{"formula": "t-Pb0.833Ca0.167TiO3, 180° domain wall, (100) wall plane", "case": "1 random config., N_sites = 180", "xc": "r²SCAN+rVV10", "single-domain lattice parameter a [Å]": 3.849, "c_single-domain [Å]": 4.237}
{"formula": "wurtzite Al0.67Sc0.33N with 8.33% Ga on the cation sublattice", "case": "(0001) film, -1% biaxial strain, one Al28Sc16Ga4N48 SQS", "xc": "r²SCAN+rVV10", "remark": "not checked against measurements", "lattice constant a [Å]": 3.233, "lattice constant c [Å]": 5.082}